Computed values

TaGe2 (space group P6222), +3% uniaxial strain along [0001], other dimensions held by PET-OMat-S (machine-learned potential) → energy relative to the unstrained cell 13.50 meV/atom, uniaxial stress, positive in tension 8.357 GPa
ordered Si$_{0.625}$Ge$_{0.375}$ (space group P-43m, #215), [110] axis strained by -2.25%, remaining dimensions unchanged by Tersoff (force field) → energy relative to the unstrained cell 5.791 meV/atom, uniaxial stress, positive in tension -3.982 GPa
ordered Cd$_{0.2}$Zn$_{0.8}$Se (space group R3m, #160), biaxial ε$_{∥}$ = -0.5%, (0001) plane by MACE-MPA-0 (machine-learned potential) → energy relative to the unstrained cell 0.411 meV/atom, mean in-plane stress, positive in tension -0.532 GPa
yttrium monoaluminate (YAlO$_{3}$) (space group R-3c, #167), biaxial ε$_{∥}$ = +0.5%, (0001) plane by PET-MAD-S 1.6 (machine-learned potential) → energy relative to the unstrained cell 0.813 meV/atom, mean in-plane stress, positive in tension 2.541 GPa